Computed values

## bare Pt(111), reaction RuO4 → RuO3* + O*, 1.07 nm² cell
r2SCAN+rVV10 results
remark: this method missed its lab check on barriers; a structure isn't fully relaxed
transition-state energy relative to the adsorbed state: 0.60 eV

## magnesium aluminate spinel, Mg-site Li (Li_Mg), growth conditions chosen to minimise the dopant's formation energy, chemical potentials of -2.97 eV (Li) and -4.97 eV (Mg) referenced to the elements
r2SCAN with HSE06 band edges results
remark: not checked against measurements
formation energy in the -1 charge state with the Fermi level at the valence band maximum: 3.49 eV
energy of defect formation with the Fermi level at the gap centre: -0.10 eV

## zinc-blende GaAs (space group F-43m), C on Ga's site, charge -1, no free-carrier scattering, 1e20 defects/cm³, 300 K, relaxation-time approximation
r2SCAN + T-matrix and Boltzmann transport results
remark: this method missed its lab check on dopants that give free carriers; the defect's scattering is probably a little low
frequency below which phonons contribute 50% of κL: 1.4 THz
phonon mean free path at 50% cumulative thermal conductivity: 120 nm

## gas-phase reaction Cu(dmap)2 → Cu(CH3N(CH3)CH2CHO)(dmap) + CH3, dmap: 1-dimethylamino-2-propoxide
r2SCAN+rVV10//PBE0-D3(BJ) results
remark: not checked against measurements; a species has a lower, rearranged form
ΔH_298K of reaction: 288.9 kJ mol⁻¹

## α-cristobalite SiO₂(101) slab with single (Q3) silanols at a coverage of 4.9 nm⁻², C atom (in C6H17HfN2O; bonded to 3 H and N; 3.1 Å above the adsorbate-free surface's top heavy atom) of the adsorbed product of the step O-Hf(NEtMe)3* + H2O → O-Hf(NEtMe)2(OH)* + HNEtMe (earlier: Hf(NEtMe)4 binds at O-H and loses NEtMe as HNEtMe), surface coverage 0.61 nm⁻²
r2SCAN+rVV10 results
remark: the product may have lower forms
C-H bond distance: 1.10 Å
C-N bond distance: 1.45 Å

## SnCl(NH₂)₃ → SnCl(NH₂)₂ + NH₂ (gas phase)
ωB97M-V//ωB97X-D3(BJ) results
remark: not checked against measurements
BDE(0 K): 3.10 eV

## hydrogenation of the surface acac ligand to Hacac* by CH₃OH*, leaving CH₃O*, on Rh(111), Hacac: acetylacetone (enol), acac: acetylacetonate
RPBE//rev-vdW-DF2 results
remark: not checked against measurements
reaction energy at infinite separation of the adsorbed species: 0.11 eV

## amorphous phase of InGaZnO₄ (3 K/ps quench), Ga atom (bonded to 4 O; 3.10 Å from the defect) at an O vacancy holding one H (charge +1; as H on metal; the missing O was bonded to 1 In, 1 Ga and 2 Zn; nearest metals Zn at 1.8 Å, In at 2.2 Å, Zn at 2.3 Å, Zn at 3.0 Å and Ga at 3.1 Å)
r2SCAN results
remark: such values missed their lab check; a learned potential made the glass
⁷¹Ga quadrupolar coupling constant C_Q: -21.0 MHz
quadrupole asymmetry parameter η: 0.66